According to DFT-PBE, Ga<sub>2</sub>Al<sub>2</sub>PN<sub>3</sub> in Fmm2 has a lattice constant a of 6.704 Å, a lattice constant b of 6.796 Å, a lattice constant c of 9.281 Å, a density of 4.185 g/cm³ and a mean distance to the nearest neighbour of 1.991 Å.

At the r2SCAN+rVV10 level, BaPbHf<sub>2</sub>O<sub>6</sub> in P4/mmm (remark: doubtful) shows a hole mass (harmonic mean over directions) of 1.589 m_e.

At the SCAN level, La<sub>2</sub>YScO<sub>6</sub> in P3m1 shows a volume of 14.3 Å³ per atom.

At the DFT-PBE level, RuNi<sub>3</sub>Si<sub>8</sub> in Cmmm (+1% biaxial strain in the (001) plane) shows a density of states within about 0.4 eV of the Fermi level of 0.240 states/eV per atom.

According to DFT-r2SCAN, TiNbSiGe in Pmm2 has a formation energy of -0.42 eV per atom.

According to MACE-MPA-0 (machine-learned potential), TaNb<sub>3</sub>Sb<sub>4</sub> in Pmm2 has a formation energy of -0.08 eV per atom.

According to PW91, Nb<sub>2</sub>S<sub>5</sub> in I4/mmm has a density of states within about 0.2 eV of the Fermi level of 0.462 states/eV per atom.

At the DFT-PBE level, AgAl<sub>3</sub> in P4/mmm (-3% biaxial strain in the (001) plane) shows a strain normal to the (001) plane of 1.740 %.